DFT results

Task: estimate the r2SCAN+rVV10 result for hexagonal CdS.
Answer: density 4.79 g/cm³, energy above the lowest-energy combination of other phases -395 meV atom⁻¹ and cohesion energy 2.99 eV per atom
Experiment gives it a density of 4.9 g/cm³ and a cohesive energy of 2.84 eV per atom (heats of formation).

Q: What does r2SCAN give for the (100) surface of Ti8ON3 in C2/m?
A: The surface energy is 2.30 J/m^2.

Task: estimate the r2SCAN result for Na2NbO4Rb in I-42m.
Answer: volume 16.8 Å³/atom

Q: What does r2SCAN+rVV10 give for an interstitial Cl atom (Cl_{i}) in Mg4STe3 in Pmm2 (remark: may include the filling of a band)?
A: The Cl–host binding energy for a single guest atom is 0.33 eV.

Q: What does r2SCAN give for CoGeLa in P4/nmm (spin-restricted)?
A: The E_f is -0.54 eV per atom.

Q: What does r2SCAN+rVV10 give for a neutral Se vacancy in PdRh2Se4 in Fd-3m?
A: The change in net spin moment caused by a single vacancy is 0.00 μB.

Task: estimate the the study of a defect in HSE06 (with r2SCAN+rVV10's lattice and size correction) result for an interstitial H atom (H_{i}) in AsCdPSn in I212121.
Answer: formation energy of interstitial H⁺ at the valence band maximum (HSE06, relative to H2 gas) 0.61 eV

Task: estimate the RPBE result for AlSe3Y4 in I4/mmm (remark: −0.61 eV on another face).
Answer: adsorption energy of atomic nitrogen at the GGA-RPBE level -0.85 eV